With DFT-r2SCAN, we obtain for an O atom (bonded to 2 In and 1 Zn; to 3 In and 1 Zn without the defect; 2.39 Å from the defect) at an O vacancy holding one H (charge -1; as H on metal; the missing O was bonded to 3 In and 1 Ga; nearest metals Ga at 2.0 Å, In at 2.2 Å, In at 2.3 Å, In at 2.7 Å and In at 3.0 Å) in low-density amorphous InGaZnO4 (5.53 g/cm³) (remark: not checked against measurements; a learned potential made the glass; metals trap two of the electrons, and in HSE06 such forms are almost never as stable as charge +1; without the cell's charged background, about 0.2 eV higher per unit of positive charge; with the core hole its sign may differ) an initial-state O 1s core-level binding energy shift relative to the O average in the defect-free film of -0.15 eV and a ΔE_B(O 1s, initial state) with respect to the same site in the defect-free cell of 0.07 eV.